First-principles data

an O vacancy near the interface of amorphous Al2O3 on amorphous SiO2 (1.2 Å into the amorphous Al2O3 from interface 1, at a site bonded to 3 Al) was studied in HSE (remark: one site in one model; a metastable level; this method missed its lab check), where its thermodynamic charge-state transition energy (+1/0) measured from the valence band top of amorphous Al$_{2}$O$_{3}$ equals 3.41 eV, its E$_{c}$ − E(+1/0), amorphous Al$_{2}$O$_{3}$ equals 2.03 eV, its thermodynamic charge-state transition energy (+1/0) measured from the valence band top of amorphous SiO$_{2}$ equals 3.93 eV and its E$_{c}$ − E(+1/0), amorphous SiO$_{2}$ equals 3.55 eV.